Simulation summary

formula	space group	theory	result
VMoB4	Immm	r2SCAN	V-site Vzz 1.70 ×10²¹ V/m²; η of the EFG at V 0.90; absolute value of eQV_zz/h at the vanadium nucleus 2.13 MHz; highest pure quadrupole resonance frequency of vanadium 0.417 MHz; Mo-site Vzz 3.21 ×10²¹ V/m²; η of the EFG at Mo 0.81
Y2Mn3Ge4	Cmce	r2SCAN	Y-site Vzz -0.82 ×10²¹ V/m²; η of the EFG at Y 0.69
Y2Ga3Sn3	Pmmm	r2SCAN	Y-site Vzz -1.40 ×10²¹ V/m²; η of the EFG at Y 0.65
YPd3Au4	Immm	r2SCAN	Y-site Vzz -2.25 ×10²¹ V/m²; η of the EFG at Y 0.49
MgZr5Co6	Immm	r2SCAN	Mg-site Vzz -0.19 ×10²¹ V/m²; η of the EFG at Mg 0.25; absolute value of eQV_zz/h at the magnesium nucleus 0.935 MHz; highest pure quadrupole resonance frequency of magnesium 0.277 MHz
LaAgGaAl2	Imm2	r2SCAN	La-site Vzz 4.68 ×10²¹ V/m²; η of the EFG at La 0.00; absolute value of eQV_zz/h at the lanthanum nucleus 23.3 MHz; highest pure quadrupole resonance frequency of lanthanum 5.00 MHz; Ag-site Vzz -5.66 ×10²¹ V/m²; η of the EFG at Ag 0.34
W7Mo	R-3m	r2SCAN	Mo-site Vzz 0.83 ×10²¹ V/m²; η of the EFG at Mo 0.00; absolute value of eQV_zz/h at the molybdenum nucleus 0.443 MHz; highest pure quadrupole resonance frequency of molybdenum 0.133 MHz
Cs2KGa9	I-4m2	r2SCAN	Cs-site Vzz -7.39 ×10²¹ V/m²; η of the EFG at Cs 0.00; absolute value of eQV_zz/h at the cesium nucleus 0.613 MHz; highest pure quadrupole resonance frequency of cesium 0.131 MHz; K-site Vzz -1.51 ×10²¹ V/m²; η of the EFG at K 0.00